First-principles data

1. intermetallic MgPt₂Ni (space group I4/mmm), (100)-oriented surface, t_film = 5.9 Å: r²SCAN density of states within about 0.2 eV of the Fermi energy 0.670 states/eV per atom, spin polarization near EF -40.20 %, max. atomic spin moment ms 1.068 μ_B
2. AlIn₂NiIr₂Ti₃ (space group Amm2), (010)-oriented surface, t_film = 6.3 Å: PBEsol density of states within about 0.2 eV of the Fermi energy 1.073 states/eV per atom